NZr3 in P6_322 (using the Zr3O cell parameters) was studied in GGA-PBEsol, where its C44 equals 65.79 GPa, its Poisson's ratio (Hill) equals 0.314, its aggregate compressional wave velocity V_P equals 5.905 km s⁻¹, its aggregate shear-wave velocity V_S equals 3.077 km s⁻¹ and its Θ_D (elastic) equals 395.6 K. Within GGA-PBEsol, zinc-blende SiGe in F-43m is found to have a V/N of 21.2 A^3/atom. Within r²SCAN, C4Hf5N in R-3m is found to have a bulk modulus K of 250 GPa. Within HSE, GaLiSe2 in I-42d (using the LiAlSe2 cell parameters) is found to have a m_e* of 0.26 m_0. CoMo2Ti in Imm2 (++−− spin pattern) was studied in GGA-PBEsol, where its mean nearest-neighbor separation equals 2.584 Å. Within SOGGA, Cu2HgSiTe4 in Pmn2_1 is found to have a V/N of 27.0 A^3/atom. Within GGA-PBEsol, B2Ga3Sb5 in I-4m2 is found to have a ΔE_f of 0.20 eV/atom. NbCu7 in Fm-3m was studied in TM, where its net spin moment equals 0.21 μB/atom.